{"formula": "NbMo", "sg": "Pm-3m, cubic", "xc": "r2SCAN meta-GGA", "formation energy [eV/atom]": -0.14}
{"formula": "W3PN2", "sg": "R32, rhombohedral", "xc": "r²SCAN-L", "volume [Å³/atom]": 12.0}
{"formula": "LuAlB2O6", "sg": "R-3, rhombohedral", "case": "Cl_O, 1/24 substitution", "xc": "r²SCAN+D3(BJ)", "net spin moment of the cell [μB]": 1, "largest spin moment on one atom [μB]": 0.182}
{"formula": "Ba2MgAg3Sn4", "sg": "C222, orthorhombic", "xc": "r2SCAN meta-GGA", "density of states within about 0.4 eV of the Fermi level [states/eV per atom]": 0.402}